Computed values

| Crystal | Case | Theory | Remark | ¹⁷O quadrupole coupling constant (C_Q) [MHz] | η_Q |
|---|---|---|---|---|---|
| amorphous indium gallium zinc oxide with an atomic ratio of In:Ga:Zn = 3:1:1 | O atom (bonded to 1 In and 2 Zn; 3.06 Å from the defect) at an O vacancy (charge +2; the missing O was bonded to 2 In and 2 Zn; nearest metals Zn at 2.1 Å, In at 2.2 Å, In at 2.4 Å, Zn at 3.1 Å and In at 3.8 Å) | r2SCAN meta-GGA | such values missed their lab check; a learned potential made the glass | 4.70 | 0.79 |